Formula & System & Method & Remark & s-orbital spin population in the atom's PAW sphere [electrons] & p-orbital spin population in the atom's PAW sphere [electrons] & on-site d spin population (PAW sphere) [electrons] \\
\hline
amorphous In-Ga-O with In:Ga = 3:1 & Ga atom (neighbours O at 1.81, 1.84 and 1.89 Å; nearest metal In at 2.95 Å; 1.78 Å from the defect) with the most spin in its sphere at an O vacancy (charge +1; the missing O was bonded to 3 In and 1 Ga; nearest metals Ga at 1.8 Å, In at 2.3 Å, In at 2.4 Å, In at 3.2 Å and In at 3.7 Å) & r²SCAN & a learned potential made the glass; it may ionize in a larger cell; this form is never the stable one in HSE06 & 0.074 & 0.077 & 0.008 \\
InGaZnO$_{4}$ (amorphous) & In atom (neighbours O at 2.07, 2.14, 2.20, 2.24, 2.40 and 2.51 Å; H at 2.13 Å; nearest metal In at 3.21 Å; 2.13 Å from the defect) at interstitial H (charge 0; as H on metal; nearest metals Zn at 1.7 Å, In at 2.1 Å, In at 2.7 Å, In at 3.1 Å and Ga at 3.3 Å) & LAK on r2SCAN geometries & a learned potential made the glass; the structure isn't a minimum in HSE06; this form is never the stable one in HSE06 & -0.006 & 0.003 & 0.010 \\